Simulation summary

Q: What does transition-state theory on optB88-vdW//r²SCAN+rVV10 give for the reaction O-[C5H15N2Si]* + MoCl5 → O-MoCl4* + [C5H15N2Si]Cl at a full inhibitor layer of tris(dimethylamino)(methyl)silane (bound by SiMe(NMe2)3 + H* → SiC5H15N2* + C2H7N; 1.4 per nm²) on amorphous SiO$_2$ surface with an OH density of 4.1 nm⁻² (lateral cell area 1.45 nm², under 10 Pa of gas) (remark: not checked against measurements; one patch of a glass that a learned potential made; the adsorbed precursor is ionized, so this holds only at about one per cell; the slab has a lower form; with estimated vibrations)?
A: The log10 of the net rate per site in s⁻¹ at 250 °C, for this reaction in the absence of competing ones is -11.2, the log10 of the net rate per site in s⁻¹ at 400 °C, for this reaction in the absence of competing ones is -8.9 and the log10 of the net rate per site in s⁻¹ at 550 °C, for this reaction in the absence of competing ones is -7.3.